Task: estimate the r2SCAN on HSE06 geometries result for the Li-Li pair (LiZn–LiZn) in wurtzite ZnO (P6₃mc, #186) (charge -1, spin 1/2, about C1 symmetry, nucleus: Li with 3 O at 1.88 to 1.90 Å, part of the defect, 2.49 Å from the atom with the most spin).
Answer: a_iso(⁷Li) -3.31 MHz, anisotropic ⁷Li hyperfine constant b (A∥ = a + 2b) 1.48 MHz, nuclear quadrupole coupling constant of lithium-7 -0.34 MHz and local spin population from Voronoi analysis 0.002 electrons

Task: estimate the DD-PBE0 on HSE06 geometries result for the Au-Fe pair (Au_{Si}–Feᵢ) in c-Si (charge 0, spin 3/2, about Cs symmetry, nucleus: Si with 4 Si at 2.34 to 2.41 Å and 1 Fe at 2.40 Å, 2.4 Å from the atom with the most spin, mean of 2 alike).
Answer: local spin population from Voronoi analysis 0.063 electrons

Q: What does ωB97M-V//ωB97X-D3(BJ) give for the gas-phase abstraction Ru(Me-amd)2(CO)2 + OH → Ru(CH3NC(CH3)NCH2)(Me-amd)(CO)2 + H2O (Me-amd: N,N'-dimethylacetamidinate) (remark: this method missed its lab check on transition metals' reaction enthalpies)?
A: The enthalpy of reaction at 298 K is -135.8 kJ/mol, the reaction Gibbs energy Δ_rG at 100 °C and 1 bar is -135.9 kJ/mol, the reaction Gibbs energy Δ_rG at 200 °C and 1 bar is -137.0 kJ/mol, the reaction Gibbs energy Δ_rG at 300 °C and 1 bar is -138.3 kJ/mol and the reaction Gibbs energy Δ_rG at 400 °C and 1 bar is -139.8 kJ/mol.

Task: estimate the PBEsol ΔSCF on r2SCAN+rVV10 geometries result for a C atom (in C3H9Si; bonded to 3 H and Si; one of 2 alike) of reacted SiMe3Cl (split into C3H9Si (on O and Y) and Cl (on Y)) on bare (111) surface of cubic bixbyite Y₂O₃ (at a coverage of 0.52/nm²) (remark: not checked against measurements; other products may be lower).
Answer: shift of the carbon 1s binding energy from that of carbon bonded to 3 H and one Si in trimethylsilyl chloride vapour -1.26 eV

Q: What does HSE06-D3(BJ)//r2SCAN+rVV10 with a CCSD(T) cluster correction give for the etch step (*Si)3CH + NF2(g) → (*Si)3C• + NHF2(g) (NF2• taking H) on 4H-SiC(0001̄) surface with each topmost C atom terminated by one H atom (in-plane cell area of 0.98 nm²) (remark: not checked against measurements; on the hexagonally stacked one of this polytype's two terraces)?
A: The reaction energy ΔE_r (free reactants → free products) is 1.10 eV.

Task: estimate the HSE06 ΔSCF on r2SCAN+rVV10 geometries result for an O atom (in C2H5O2; bonded to H and C; donating an H bond to O) of reacted acetic acid (turned into C2H5O2 (with H from the slab, on Si)) on α-cristobalite SiO2(101) with 4.9 Si-H per nm² (coverage 0.61 per nm²) (remark: not checked against measurements; other products may be lower).
Answer: XPS chemical shift of O 1s vs. O bonded to H and C in the free AcOH molecule -1.79 eV

Task: estimate the r2SCAN on HSE06 geometries result for Cd on Ga's site in β-Ga2O3 (C2/m) (charge 0, spin 1/2, on the Ga site with 6 O at a mean 2.00 Å, about C1 symmetry, nucleus: Ga with 6 O at 1.94 to 2.03 Å, 2.02 Å from the atom with the most spin) (remark: the isotropic part lacks core polarization; in a test radical the isotropic part was over 25% off the all-electron value).
Answer: isotropic hyperfine parameter a(⁶⁹Ga) -42.5 MHz and ⁶⁹Ga anisotropic hyperfine parameter b (A∥ = a + 2b) 0.17 MHz

Task: estimate the HSE06 on r2SCAN geometries result for an O atom (bonded to 3 Ga; 2.84 Å from the defect) at an O vacancy (charge +2; the missing O was bonded to 3 Ga; nearest metals Ga at 2.1 Å, Ga at 2.4 Å, Ga at 3.0 Å, Ga at 3.1 Å and Ga at 3.6 Å) in amorphous ternary oxide containing indium and gallium in a mole ratio of 1 to 5 (remark: such values missed their lab check; a learned potential made the glass; includes a lasting rearrangement of the glass).
Answer: electric quadrupole coupling constant C_Q of the O-17 nucleus 4.98 MHz

Q: What does HSE06 on r2SCAN geometries give for an O atom (bonded to 1 In, 1 Ga and 2 Zn; 3.27 Å from the defect) at an O vacancy (charge 0; the missing O was bonded to 3 In; nearest metals In at 1.7 Å, In at 2.1 Å, In at 2.5 Å, In at 3.1 Å and In at 3.1 Å) in In-Ga-Zn oxide (amorphous, 4:1:1 metal atomic ratio) (remark: such values missed their lab check; a learned potential made the glass; it may ionize in a larger cell)?
A: The electric quadrupole coupling constant C_Q of the O-17 nucleus is 2.18 MHz.

Task: estimate the rev-vdW-DF2 result for a lone P ad-atom directly on InAs(110), with no layer in between (remark: the same calculation in r2SCAN+rVV10 missed its lab check on barriers; the adatom is metastable, as it's lower once it enters or rearranges the surface; it may sink or react before it hops; probably depends on the cell's size).
Answer: lowest hopping diffusion barrier 0.462 eV

Q: What does TASK on r2SCAN geometries give for Zn₂SnO₄ (P₄₁₂₂) doped with 3.1×10^21 cm^-3 Ge on Zn sites (12.5% substitution) (periodically repeated neutral dopants, site with 4 O neighbors and point symmetry 2, r2SCAN lattice constants of the pristine host, no SOC) (remark: not checked against measurements; another form is close in energy, and other methods may prefer it)?
A: The energy shift upon doping of the lowest component of the split valence band maximum is -0.042 eV, the spectral weight of the lowest sublevel of the split valence band edge is 44 %, the energy shift upon doping of the second-lowest component of the split valence band maximum is 0.009 eV and the spectral weight in the next-to-lowest level arising from valence band edge splitting is 46 %.

Task: estimate the LAK on r2SCAN geometries result for a Zn atom (neighbours O at 1.92, 1.95, 1.98 and 2.09 Å; nearest metal Ga at 3.07 Å; 2.68 Å from the defect) at an O vacancy with one H 3.4 Å away (charge 0; as H on metal; the missing O was bonded to 1 In, 2 Ga and 1 Zn; the metals nearest to the vacant site are In at 1.8 Å, Zn at 2.0 Å, Ga at 2.5 Å, Ga at 3.2 Å and Ga at 3.3 Å) in In-Ga-Zn oxide (amorphous, 1:2:1 metal atomic ratio) (remark: not checked against measurements; a learned potential made the glass; the isotropic part lacks core polarization; this form is never the stable one in HSE06).
Answer: ⁶⁷Zn Fermi contact coupling constant 16.0 MHz, principal ⁶⁷Zn hyperfine coupling constant of smallest magnitude 14.6 MHz, ⁶⁷Zn hyperfine principal value (intermediate in magnitude) 15.2 MHz and largest-magnitude principal value of the ⁶⁷Zn hyperfine tensor 18.3 MHz